Simulation summary

Task: estimate the RPBE result for a single ruthenium adatom on Cu(111) whose surface layer is a quarter Co (remark: not checked against measurements; the added element's arrangement is assumed).
Answer: ΔE_hop, easy direction 0.838 eV and activation energy for adatom exchange with a surface atom 1.007 eV

Task: estimate the GGA-PBEsol result for a single Cu adatom on two layers of pseudomorphic Al on Ru(0001) (remark: not checked against measurements; the adatom is metastable, as it's lower once it enters or rearranges the surface; the added element's arrangement is assumed).
Answer: ΔE_hop, easy direction 0.001 eV

Task: estimate the GGA-PBEsol result for a single Cu adatom on Ta(110) with Ir in a quarter of its top layer (remark: not checked against measurements; the added element's arrangement is assumed).
Answer: ΔE_hop, easy direction 0.534 eV

Q: What does GGA-PBEsol give for a single ruthenium adatom on W(110) whose surface layer is a quarter Ag (remark: not checked against measurements; the added element's arrangement is assumed)?
A: The ΔE_hop, easy direction is 2.123 eV and the activation energy for adatom exchange with a surface atom is 1.625 eV.